1. Li₂Y₂FeS₅ (space group P3m1): r²SCAN (remark: the magnetic order is undecided) net magnetic moment 0.00 μB per atom
2. ZnInHfN₃ (space group P6₃mc): r²SCAN net magnetic moment 0.00 μB per atom
3. MoRe2Si (space group Fm-3m): GGA-PBEsol net magnetic moment 0.00 μB per atom
4. LaHfSbO₅ (space group P-4): r2SCAN+rVV10 net magnetic moment 0.00 μB per atom